[DFT-r2SCAN] B8 Ge2 Y5 (space group P4/mbm, no. 127) (remark: metallic, and in good metals electrons carry most of the heat): bulk over shear modulus = 1.23, longitudinal sound speed = 7.11 km/s, transverse sound speed = 4.44 km/s, mean sound speed = 4.90 km/s, Debye temperature = 600 K, minimum lattice thermal conductivity = 1.5 W/(m K)
[DFT-r2SCAN] Pt12 V1 Zn3 (space group P4/mmm, no. 123) (remark: metallic, and in good metals electrons carry most of the heat): bulk over shear modulus = 2.67, longitudinal sound speed = 4.45 km/s, transverse sound speed = 2.22 km/s, mean sound speed = 2.49 km/s, Debye temperature = 303 K, minimum lattice thermal conductivity = 0.82 W/(m K)
[DFT-r2SCAN] Ga2 N2 Ta1 Ti3 (space group P3m1, no. 156) (remark: metallic, and in good metals electrons carry most of the heat): bulk over shear modulus = 1.61, longitudinal sound speed = 6.59 km/s, transverse sound speed = 3.84 km/s, mean sound speed = 4.26 km/s, Debye temperature = 538 K, minimum lattice thermal conductivity = 1.4 W/(m K)
[r2SCAN+rVV10] C7H5KO5S (space group P-1, no. 2): bulk over shear modulus = 2.54, longitudinal sound speed = 4.14 km/s, transverse sound speed = 2.10 km/s, mean sound speed = 2.36 km/s, Debye temperature = 316 K, minimum lattice thermal conductivity = 0.94 W/(m K)
[r2SCAN+U+rVV10] Cl4 N1 V1 (space group P-1, no. 2): bulk over shear modulus = 1.95, longitudinal sound speed = 3.07 km/s, transverse sound speed = 1.70 km/s, mean sound speed = 1.89 km/s, Debye temperature = 200 K, minimum lattice thermal conductivity = 0.45 W/(m K)
[DFT-r2SCAN] Ba2 Cu2 La1 O8 V1 (space group P4/mmm, no. 123): bulk over shear modulus = 1.78, longitudinal sound speed = 5.99 km/s, transverse sound speed = 3.39 km/s, mean sound speed = 3.77 km/s, Debye temperature = 479 K, minimum lattice thermal conductivity = 1.3 W/(m K)
[r2SCAN+rVV10] S5 Sr6 (space group C2/m, no. 12): bulk over shear modulus = 1.48, longitudinal sound speed = 4.95 km/s, transverse sound speed = 2.95 km/s, mean sound speed = 3.27 km/s, Debye temperature = 314 K, minimum lattice thermal conductivity = 0.63 W/(m K)
[DFT-r2SCAN] Cr1 Se3 V1 (space group P21/m, no. 11): bulk over shear modulus = 1.56, longitudinal sound speed = 4.44 km/s, transverse sound speed = 2.61 km/s, mean sound speed = 2.90 km/s, Debye temperature = 316 K, minimum lattice thermal conductivity = 0.72 W/(m K)
[DFT-r2SCAN] LaYIr2Al (space group Imm2) (remark: metallic, and in good metals electrons carry most of the heat): bulk over shear modulus = 3.17, longitudinal sound speed = 4.06 km/s, transverse sound speed = 1.91 km/s, mean sound speed = 2.15 km/s, Debye temperature = 231 K, minimum lattice thermal conductivity = 0.57 W/(m K)
[r2SCAN+rVV10] C6H7NS (space group Pc, no. 7): bulk over shear modulus = 2.60, longitudinal sound speed = 4.03 km/s, transverse sound speed = 2.03 km/s, mean sound speed = 2.28 km/s, Debye temperature = 316 K, minimum lattice thermal conductivity = 0.98 W/(m K)
[r2SCAN+rVV10] ordered Ba0.5Sr0.5Sb (space group P-62m, no. 189): bulk over shear modulus = 1.89, longitudinal sound speed = 3.44 km/s, transverse sound speed = 1.92 km/s, mean sound speed = 2.13 km/s, Debye temperature = 186 K, minimum lattice thermal conductivity = 0.35 W/(m K)
[DFT-r2SCAN] ordered In0.5Al0.5P (space group P-4m2, no. 115): bulk over shear modulus = 1.89, longitudinal sound speed = 6.05 km/s, transverse sound speed = 3.37 km/s, mean sound speed = 3.75 km/s, Debye temperature = 393 K, minimum lattice thermal conductivity = 0.88 W/(m K)